{"formula": "Ca3Ag2Ga2", "sg": "Pbcm", "xc": "r²SCAN", "formation energy [eV/atom]": -0.42}
{"formula": "monoclinic Ba₃Ga₈Sn₃", "sg": "C2/m", "xc": "r²SCAN", "formation energy [eV/atom]": -0.39}
{"formula": "orthorhombic NbAsO₄", "sg": "Pnna", "xc": "r²SCAN", "formation energy [eV/atom]": -2.16}
{"formula": "triclinic C₁₁H₁₈CdO₁₀", "sg": "P-1", "xc": "r2SCAN+rVV10", "formation energy [eV/atom]": -0.65}
{"formula": "tetragonal SrMg₄Pd₂", "sg": "P4₂/mnm", "xc": "r²SCAN", "formation energy [eV/atom]": -0.48}
{"formula": "monoclinic NaTl(SeO₄)₂", "sg": "C2/m", "xc": "r²SCAN", "formation energy [eV/atom]": -0.93}
{"formula": "tetragonal Y₂Rh₃PtSi₄", "sg": "P-4m2", "xc": "r²SCAN", "formation energy [eV/atom]": -1.12}
{"formula": "monoclinic KW₆O₁₄(PO₄)₂", "sg": "Pm", "xc": "r2SCAN+U", "formation energy [eV/atom]": -2.30}
{"formula": "ScCuZn2", "sg": "Cmcm", "xc": "r²SCAN", "formation energy [eV/atom]": -0.32}
{"formula": "tetragonal hafnium monosulfide", "sg": "I4₁md", "xc": "r²SCAN", "formation energy [eV/atom]": -1.66}
{"formula": "tetragonal AgGa₅Sn", "sg": "P4/mmm", "xc": "r²SCAN", "formation energy [eV/atom]": 0.14}
{"formula": "monoclinic YAgSn₂Se₄", "sg": "P2/m", "xc": "r2SCAN+rVV10", "formation energy [eV/atom]": -0.87}
{"formula": "AlTe", "sg": "R-3m", "xc": "r2SCAN+rVV10", "formation energy [eV/atom]": -0.44}
{"formula": "Hf6RhIr5", "sg": "C2/m", "xc": "r²SCAN", "formation energy [eV/atom]": -1.04}
{"formula": "cubic MgZrRhZn", "sg": "F-43m", "xc": "r²SCAN", "formation energy [eV/atom]": -0.50}
{"formula": "tetragonal ordered ZrCuSiAs₀.₅P₀.₅", "sg": "P4mm", "xc": "r²SCAN", "formation energy [eV/atom]": -0.73}